DFT results

[DFT (r2SCAN)] Lu2S3 (Pnma), -1% uniaxial strain along [001]: directionally averaged hole effective mass (harmonic mean) = 0.545 m_0, strain energy = 0.619 meV atom⁻¹, uniaxial stress (tension positive) = -0.689 GPa
[PET-OMat-S (machine-learned potential)] ZrGa (Cmcm): enthalpy of formation = -0.6 eV atom⁻¹
[OFR2] BaCaN₄ (C2), sheared by +3% between the [001] and [010] axes: theoretical E_g = 0.0 eV
[DFT (PBEsol)] Mo₂S₂SeTe, two-dimensional crystal, biaxially strained in plane by +0.8%: absorptance of the freestanding film at 589 nm = 12.61 %, absorptance of the freestanding film at 193 nm = 9.959 %
[DFT (PBEsol)] Ti3Ni4 (I4/mmm): electronic density of states near the Fermi level (within about 0.2 eV) = 1.074 states/eV per atom, isotropic shear modulus μ (Hill approximation) = 34.02 GPa, E_Hill = 95.56 GPa, single-crystal elastic constant C11 = 176.3 GPa, single-crystal elastic constant C12 = 174.1 GPa, single-crystal elastic constant C13 = 132.6 GPa
[DFT (PBEsol)] Co₂AgCu (R3̄m), ↑↓↑↓ spin order (remark: doubtful): energy referenced to the solution from a parallel initial spin alignment = 177.5 meV per Co atom
[rev-vdW-DF2] HfSnPtSe₆ (R3): theoretical smallest direct gap = 0.920 eV
[hybrid DFT (HSE06)] SnGeSSe (Pm), sheared by +0.75% between the [100] and [001] axes: theoretical smallest direct gap = 1.004 eV, directionally averaged hole effective mass (harmonic mean) = 0.748 m_0